EuCo4P3 (P4/mmm) by optPBE-vdW -> magnetic moment per atom 0.85 μ_B/atom
La2MnAlO6 (P4/mmm) by WC -> magnetic moment per atom 0.40 μ_B/atom
SmHfSi (No. 139) by DFT (PBEsol) -> magnetic moment per atom 2.09 μ_B/atom
Cr2Ir3Pt3 (No. 69) by optPBE-vdW -> magnetic moment per atom 0.50 μ_B/atom
Mg2ScNi9 (No. 166) by r2SCAN meta-GGA -> magnetic moment per atom 0.24 μ_B/atom
LiMnC2O6 (No. 148) by WC -> magnetic moment per atom 0.40 μ_B/atom
SrFe2O6 (No. 162) by mTASK (remark: not the ground state) -> magnetic moment per atom 0.67 μ_B/atom
L12 Ni3Fe (Pm-3m) by r2SCAN meta-GGA -> magnetic moment per atom 1.31 μ_B/atom; vs lab value: saturation moment per atom 1.22 μB (single crystal, 300 K, atomically ordered, volume magnetization)
LaMnAl6 (No. 123) by SCAN+rVV10 -> magnetic moment per atom 0.37 μ_B/atom
CrNi3 (No. 166) by r2SCAN meta-GGA -> magnetic moment per atom 0.53 μ_B/atom
FePd3Ni4 (I4/mmm) by DFT (PBEsol) -> magnetic moment per atom 0.81 μ_B/atom
LaNi2S4 (I41/a) by vdW-DF -> magnetic moment per atom 0.13 μ_B/atom
Fe3Pt2Pd5 (No. 123) by DFT-LDA (remark: doubtful) -> magnetic moment per atom 0.32 μ_B/atom
FeAlSn (I4mm), +2.25% biaxial strain in the (001) plane, other dimensions held by vdW-DF-cx -> magnetic moment per atom 0.33 μ_B/atom
LaCrO4 (I41/a), spins alternating (001) planes by vdW-DF-cx -> magnetic moment per atom 0.00 μ_B/atom
ReRh5Ni2 (I4/mmm) by mBEEF -> magnetic moment per atom 0.23 μ_B/atom
EuPo (Fm-3m) by DFT (PBEsol) -> magnetic moment per atom 3.49 μ_B/atom
OsTlBr6 (No. 166), with the lattice vectors of OsTlCl6 by r2SCAN meta-GGA -> magnetic moment per atom 0.00 μ_B/atom
Ni2VPO7 (No. 8), parallel spins by N12 (remark: doubtful: the cell isn't fully relaxed) -> magnetic moment per atom 0.36 μ_B/atom
V3SnO8 (No. 3), +2.25% biaxial strain parallel to (100) by r2SCAN meta-GGA -> magnetic moment per atom 0.25 μ_B/atom
CoV (No. 221), +1% strain along the [110] axis, no transverse cell relaxation by PBEsol+SOC -> magnetic moment per atom 0.92 μ_B/atom
Mn2Co4AlSn (R-3m) by r2SCAN meta-GGA -> magnetic moment per atom 1.18 μ_B/atom
Co2Ge (No. 62), ferromagnetic order by HSE12s -> magnetic moment per atom 1.02 μ_B/atom
MnTaO4 (No. 13) by HSE06 hybrid DFT -> magnetic moment per atom 0.67 μ_B/atom
K3MoTe4 (No. 217) by DFT (PBEsol) -> magnetic moment per atom 0.11 μ_B/atom
VSeTe (No. 156) by rVV10 -> magnetic moment per atom 0.37 μ_B/atom
Ni3Pt4Cu (No. 123) by r2SCAN meta-GGA -> magnetic moment per atom 0.52 μ_B/atom
CrRuP (Pnma), +2.4% biaxial strain in the (001) plane by r2SCAN meta-GGA -> magnetic moment per atom 0.00 μ_B/atom
FeAg2ZnO4 (No. 10), uud spin arrangement by DFT (PBEsol) -> magnetic moment per atom 0.08 μ_B/atom
Rh4CoAl5 (No. 123) by r2SCAN+rVV10 -> magnetic moment per atom 0.05 μ_B/atom
Mn5B2 (No. 15) by DFT (PBEsol) -> magnetic moment per atom 0.26 μ_B/atom
Mg2MnPN4 (No. 42) by HISS -> magnetic moment per atom 0.00 μ_B/atom